vacancy-compensated Lu-doped Pca2₁ ZrO$_{2}$, Lu on 6.25% of cation sites and vacancies on 1.56% of O sites, in-plane cell vectors of the polar phase's (111) plane scaled by -2% biaxial strain, own orientation of lowest energy, one special quasi-random Zr$_{30}$Lu$_{2}$O$_{63}$ cell; r2SCAN+rVV10 (remark: not checked against measurements); calculated bandgap (counting any defect levels): 3.69 eV
h-BN-like ZnO with 25% Be substitution on the cation sublattice, layers constrained to be planar, epitaxial constraint: wurtzite-phase (0001), biaxial strain -1%, single quasirandom configuration, Zn$_{36}$Be$_{12}$O$_{48}$; HSE06 on r2SCAN+rVV10 geometries (remark: this method missed its lab check); calculated bandgap (counting any defect levels): 3.44 eV
polar orthorhombic (Pca21) ZrO2 with Ga on 6.25% of the cation sites and compensating vacancies on 1.56% of the O sites, (001) film at -3% biaxial strain, one quasi-random Zr30Ga2O63 cell, uniform polarization reversal with the polar and spacer layers swapping roles; HSE06 on r2SCAN+rVV10 geometries; calculated bandgap (at the transition state): 5.04 eV
orthorhombic Pca2₁ Hf$_{0.5}$Zr$_{0.5}$O$_{2}$, (011) film, ε$_{xx}$ = ε$_{yy}$ = +2%, single SQS cell (Hf$_{16}$Zr$_{16}$O$_{64}$), lowest unconstrained switching pathway found, 32 f.u. switched; HSE06 on r2SCAN+rVV10 geometries; calculated bandgap (at the transition state): 5.68 eV
perovskite KTaO3, (110) film at +2% biaxial strain, space group Cmm2; DD-PBE0 on r2SCAN+rVV10 geometries (remark: not checked against measurements); calculated bandgap: 3.77 eV
perovskite BaTiO3 with 1 Bi for Ba and 1 Li for Ba in 8 formula units, lowest arrangement found, stress-free, space group P4mm; DFT-PBEsol (remark: not checked against measurements); calculated bandgap: 1.91 eV
vacancy-compensated Be-doped Hf$_{0.5}$Zr$_{0.5}$O$_{2}$ in the antipolar Pbca structure, 3.12% Be on cation sites, 1.56% V_O on O sites, in-plane cell vectors of the polar phase's (111) plane scaled by 0% biaxial strain, own orientation of lowest energy, one special quasi-random Zr$_{16}$Hf$_{15}$BeO$_{63}$ cell; DFT (LDA) (remark: not checked against measurements); calculated bandgap (counting any defect levels): 3.87 eV
cation–anion codoped Pca2₁ ZrO$_{2}$ (Sc on 6.25% of cation sites, Cl on 3.12% of anion sites), zero external stress, single Zr$_{30}$Sc$_{2}$O$_{62}$Cl$_{2}$ SQS cell, concerted ferroelectric switching by O migration across the cation layers via Pbcm; HSE06 on r2SCAN+rVV10 geometries; calculated bandgap (at the transition state): 5.34 eV
monolayer AlS (GaSe type) on monolayer PtS$_{2}$, antiparallel-stacked, AbC AccA, site order bottom to top, uppercase = anion, coherently strained layers; optB86b-vdW (remark: not checked against measurements); calculated bandgap: 1.51 eV
vacancy-compensated Sr-doped Pca2₁ Hf$_{0.5}$Zr$_{0.5}$O$_{2}$, Sr on 3.12% of cation sites and vacancies on 1.56% of O sites, in-plane cell vectors of the polar phase's (001) plane scaled by +1% biaxial strain, own orientation of lowest energy, one special quasi-random Zr$_{16}$Hf$_{15}$SrO$_{63}$ cell; HSE06 on r2SCAN+rVV10 geometries (remark: not checked against measurements); calculated bandgap (counting any defect levels): 5.17 eV
vacancy-compensated Ga-doped Pca2₁ Hf$_{0.75}$Zr$_{0.25}$O$_{2}$, Ga on 6.25% of cation sites and vacancies on 1.56% of O sites, unstressed, a single quasi-random Hf$_{23}$Zr$_{7}$Ga$_{2}$O$_{63}$ supercell, uniform P reversal in which polar and spacer layers trade places; HSE06 on r2SCAN+rVV10 geometries (remark: the band's highest image may be no saddle; another path to the same state is lower); calculated bandgap (at the transition state): 5.08 eV
monoclinic (P21/c) HfO2 with Eu on 6.25% of the cation sites and compensating vacancies on 1.56% of the O sites, stress-free, one quasi-random Hf30Eu2O63 cell; HSE06 on r2SCAN+rVV10 geometries (remark: not checked against measurements; 4f levels left out); calculated bandgap (counting any defect levels): 5.46 eV
P21/c monoclinic phase of Hf$_{0.5}$Zr$_{0.5}$O$_{2}$ with Sr dopants on 3.12% of cation sites and W co-dopants on 3.12%, 0 GPa, Hf$_{15}$Zr$_{15}$SrWO$_{64}$ quasirandom supercell, single configuration; DFT-HSE06 (remark: not checked against measurements); calculated bandgap (counting any defect levels): 3.83 eV
polar orthorhombic (Pca21) HfO2 with Tm on 6.25% of the cation sites and compensating vacancies on 1.56% of the O sites, stress-free, one quasi-random Hf30Tm2O63 cell; HSE06 on r2SCAN+rVV10 geometries (remark: not checked against measurements; 4f levels left out); calculated bandgap (counting any defect levels): 4.94 eV
polar Pca2₁ HfO$_{2}$ with cation-site fractions of 6.25% Al and 3.12% W, unstressed, a single quasi-random Hf$_{29}$Al$_{2}$WO$_{64}$ supercell, uniform P reversal in which polar and spacer layers trade places; HSE06 on r2SCAN+rVV10 geometries; calculated bandgap (at the transition state): 4.29 eV
vacancy-compensated Ga-doped Hf$_{0.25}$Zr$_{0.75}$O$_{2}$ in the antipolar Pbca structure, 6.25% Ga on cation sites, 1.56% V_O on O sites, 0 GPa, Zr$_{23}$Hf$_{7}$Ga$_{2}$O$_{63}$ quasirandom supercell, single configuration; HSE06 on r2SCAN+rVV10 geometries (remark: not checked against measurements); calculated bandgap (counting any defect levels): 5.24 eV
monoclinic (P21/c) Hf0.5Zr0.5O2 with Ga on 6.25% of the cation sites and P on 6.25% of the cation sites, stress-free, one quasi-random Hf14Zr14Ga2P2O64 cell; DFT-r2SCAN (remark: not checked against measurements); calculated bandgap (counting any defect levels): 4.17 eV
vacancy-compensated Sr-doped Pca2₁ Hf$_{0.5}$Zr$_{0.5}$O$_{2}$, Sr on 6.25% of cation sites and vacancies on 3.12% of O sites, (111) film, ε$_{xx}$ = ε$_{yy}$ = -2%, single SQS cell (Hf$_{15}$Zr$_{15}$Sr$_{2}$O$_{62}$); DFT-r2SCAN (remark: not checked against measurements); calculated bandgap (counting any defect levels): 4.24 eV
P21/c monoclinic phase of ZrO$_{2}$ with Y dopants on 6.25% of cation sites and W co-dopants on 3.12%, 0 GPa, Zr$_{29}$Y$_{2}$WO$_{64}$ quasirandom supercell, single configuration; DFT-PBEsol (remark: not checked against measurements); calculated bandgap (counting any defect levels): 2.51 eV
vacancy-compensated Er-doped Hf$_{0.5}$Zr$_{0.5}$O$_{2}$ in the antipolar Pbca structure, 6.25% Er on cation sites, 1.56% V_O on O sites, in-plane cell vectors of the polar phase's (001) plane scaled by -2% biaxial strain, own orientation of lowest energy, one special quasi-random Hf$_{15}$Zr$_{15}$Er$_{2}$O$_{63}$ cell; HSE06 on r2SCAN+rVV10 geometries (remark: not checked against measurements; 4f levels left out); calculated bandgap (counting any defect levels): 5.06 eV
wurtzite-type ZnO containing 4.17 at.% substitutional selenium on an anion basis, fully relaxed Zn$_{48}$O$_{46}$Se$_{2}$ supercell; HSE06 on r2SCAN+rVV10 geometries (remark: this method missed its lab check); calculated bandgap (counting any defect levels): 2.28 eV
ZrS$_{2}$-supported ZrSSe layer (Se-Zr-S upward) in AbC BaC registry, site order bottom to top, uppercase = anion, coherently strained layers; HSE06 on r2SCAN+rVV10 geometries (remark: not checked against measurements); calculated bandgap: 1.32 eV
wurtzite Al0.75Sc0.25N with Ca on 8.33% of the cation sites and Zr on 8.33% of the cation sites, stress-free, one quasi-random Al28Sc12Zr4Ca4N48 cell, lowest unconstrained path found for polarization reversal in 48 formula units; HSE06 on r2SCAN+rVV10 geometries; calculated bandgap (at the transition state): 3.24 eV
layered hexagonal (held flat) GaN with In on 16.7% of the cation sites, clamped to the wurtzite phase's (0001) plane at +2% biaxial strain, one quasi-random Ga40In8N48 cell; HSE06 on r2SCAN+rVV10 geometries (remark: this method missed its lab check); calculated bandgap (counting any defect levels): 2.51 eV